First-principles data

compound  space group  case  functional  remark  result
cubic SnPo  F-43m, #216  (110)-oriented surface, t_film = 10.2 Å  DFT-LDA  -  CBM depth below vacuum 4.44 eV
monoclinic Al2SeSTe  Cc, #9  -  SevenNet-0 (machine-learned potential)  -  modulus of rigidity (Hill average) 13.51 GPa; modulus of elasticity (Hill average) 33.04 GPa; highest phonon frequency at q = 0 for the cell used in the calculation 421.9 cm⁻¹; ν_VRH 0.223; vL (polycrystal) 3.320 km/s; polycrystalline shear wave velocity 1.982 km/s
LiCNS  Pnma  (010) surface, 5.4 Å film  hybrid DFT (HSE06)  doubtful: the cells may differ in a second way, such as a distortion that only some of them made, so their differences needn't come from the stated change  computed Eg^dir 5.089 eV
CaCuSb  P63/mmc  (11-20) surface, 8.8 Å film  GAM  -  surface formation energy 0.63 J m⁻²
VCoAs  Pnma  -  PBEsol+SOC  -  DOS within ~0.4 eV of EF 0.916 states/eV per atom; maximum site-projected spin moment 0.613 μB; maximum absolute local orbital moment 0.003 μB
hexagonal Ta2Ti  P63/mmc, #194  -  WC  doubtful: it includes the strain energy of another functional's geometry  enthalpy of mixing ΔH_mix with respect to pure P6/mmm titanium and P6/mmm tantalum 0.269 meV atom⁻¹
Mg6Ir2Rh  -  film with its surfaces parallel to the (0001) planes, approximately 8 Å thick, indexed in the ordered unit cell, with Ag on the outermost Mg sites  DFT (r2SCAN)  -  DOS within ~0.2 eV of EF 0.547 states/eV per atom
rhombohedral Fe4CoAl2  R-3m, #166  (0001)-oriented surface, t_film = 5.8 Å  vdW-DF2  -  surface formation energy 2.17 J m⁻²